Relaxed structures from a DFT study of the reaction H2O* + O* → 2 OH* on Rh(211) precovered with 7.5 O per nm²

They can include metastable forms and reference structures, such as a clean host or a free molecule. Learned potentials proposed many of the starting structures, and made any amorphous part.

A slab (O8Rh72), relaxed in rev-vdW-DF2 with the first 36 atoms held:
80
Lattice="10.4379 0 0 -2.0876 10.227 0 0 0 22.5" pbc="T T F"
Rh 9.394 0.852 6
Rh 7.307 2.557 6
Rh 5.219 4.261 6
Rh 3.131 5.966 6
Rh 1.044 7.67 6
Rh -1.044 9.375 6
Rh 3.479 0 6.778
Rh 1.392 1.704 6.778
Rh -0.696 3.409 6.778
Rh 7.654 5.114 6.778
Rh 5.567 6.818 6.778
Rh 3.479 8.523 6.778
Rh 5.915 0.852 7.556
Rh 3.827 2.557 7.556
Rh 1.74 4.261 7.556
Rh -0.348 5.966 7.556
Rh 8.002 7.67 7.556
Rh 5.915 9.375 7.556
Rh 0 0 8.334
Rh 8.35 1.704 8.334
Rh 6.263 3.409 8.334
Rh 4.175 5.114 8.334
Rh 2.088 6.818 8.334
Rh 0 8.523 8.334
Rh 2.436 0.852 9.112
Rh 0.348 2.557 9.112
Rh 8.698 4.261 9.112
Rh 6.611 5.966 9.112
Rh 4.523 7.67 9.112
Rh 2.436 9.375 9.112
Rh 6.959 0 9.89
Rh 4.871 1.704 9.89
Rh 2.783 3.409 9.89
Rh 0.696 5.114 9.89
Rh -1.392 6.818 9.89
Rh 6.959 8.523 9.89
Rh 9.402 0.855 10.63
Rh 7.312 2.56 10.625
Rh 5.203 4.259 10.656
Rh 3.133 5.949 10.664
Rh 1.048 7.666 10.676
Rh -1.05 9.367 10.654
Rh 3.488 0.009 11.378
Rh 1.386 1.698 11.402
Rh 9.729 3.405 11.423
Rh 7.639 5.112 11.424
Rh 5.561 6.787 11.426
Rh 3.464 8.516 11.449
Rh 5.922 0.86 12.158
Rh 3.813 2.529 12.199
Rh 1.702 4.251 12.182
Rh -0.326 5.969 12.183
Rh 8.027 7.666 12.182
Rh 5.902 9.38 12.165
Rh 6.284 3.393 12.922
Rh 8.341 1.707 12.994
Rh 2.066 6.806 13.032
Rh -0.008 8.488 13.028
Rh 8.319 10.203 13.003
Rh 4.191 5.006 13.144
Rh 2.384 0.805 13.723
Rh 0.272 2.471 13.711
Rh 8.671 4.178 13.744
Rh 4.56 7.707 13.84
Rh 6.616 5.944 13.874
Rh 2.449 9.417 13.875
O 3.316 6.285 14.441
Rh 6.964 8.59 14.415
Rh 7.041 0.07 14.45
Rh 4.926 1.871 14.598
Rh 2.674 3.28 14.635
Rh 9.034 6.816 14.554
Rh 0.675 5.036 14.69
O 0.632 9.352 14.689
O 4.516 3.752 14.907
O 7.927 5.251 15.208
O 5.846 7.176 15.274
O 0.899 3.22 15.427
O 5.4 0.209 15.458
O 0.178 6.588 15.565
